Calculated properties

## BaCoTe2O8 (100) surface (#12), 12.7 Å thin film
PBEsol results
net spin moment: 0.2 μ_B/atom

## BeGaAlSe4 (#82), neutral Be vacancy (V_Be), 56-atom supercell
HSE06 results
average outward movement of the atoms coordinating the defect site: -0.217 angstrom
maximum atomic displacement in the host lattice: 0.703 angstrom

## Rh2O3 (Pbcn)
PBEsol results
theoretical widest gap in the density of states around EF: 0.559 eV
theoretical energy gap between occupied and unoccupied states: 0.559 eV
measured: Rh2O3 (I, R-3c): band gap 1.4 eV

## Si (100) surface (#11), d_slab = 14.2 Å, hydrogen termination
HISS results
theoretical bandgap: 1.8 eV
measured: bulk Si (cubic, Fd-3m): band gap 1.11 eV

## Y2CoAl (#123)
HSE06 results
remark: doubtful: it includes the strain energy of another functional's geometry
E_f: -0.5 eV atom⁻¹

## CsRbOsO4 (I-4), K substituting for Rb, 1 in 4
r2SCAN+D3(BJ) results
energy of substitution: 0.0 eV

## CaMgLaAg (P4mm), neutral Ca vacancy, 32-atom cell, from the pure elements
PBEsol results
energy of formation: 1.4 eV

## Ta2NbSe6H3 (Cm)
LDA results
enthalpy of mixing ΔH_mix from the R3m end members TaSe2H and NbSe2H: -0.503 meV atom⁻¹